compound; case; method; remark; (+1/0) charge transition level above the VBM of 4H-SiC [eV]; EC − ε(+1/0) of 4H-SiC [eV]; +1/0 trap level above the valence band edge of amorphous SiO2 [eV]; E_CBM(a-SiO2) − ε(+1/0) [eV]; (0/-1) charge transition level above the VBM of 4H-SiC [eV]; EC − ε(0/-1) of 4H-SiC [eV]
dangling bond of C3≡Si• type near the SiO2/4H-SiC(11-20) interface; 0.8 Å from interface 2, 4H-SiC side; HSE06 hybrid DFT; "one site in one model; this method failed its lab check"; 1.69; 1.44; 3.80; 3.67; 2.94; 0.19